| Crystal | Space group | System | Theory | Remark | Isotropic principal value of the elastic dipole (positive if it expands the crystal) (charge +1, Fermi level at the valence band top) [eV] |
|---|---|---|---|---|---|
| diamond cubic Si | Fd-3m | interstitial Cr, in the lowest form on its migration path | PBEsol | the same calculation in r2SCAN missed its lab check | 2.9 |